formula  system  theory  transition-state interatomic distance of the Ge–Cl bond made in the reaction [Å]  transition-state interatomic distance of the Si–H bond made in the reaction [Å]  d(Ge–H) at the TS (bond cleaved) [Å]  d(Si–Cl) at the TS (bond cleaved) [Å]  lower bound on ν_imag at the transition state [1/cm]
H-terminated Ge(100)-(2×1) with one H per dimer atom  reaction Ge-H* + SiCl4 → Ge-Cl* + SiHCl3 (ligand's swap with surface hydrogen), periodic surface cell, 1.28 nm²  r2SCAN+rVV10  2.55  1.56  1.98  2.21  122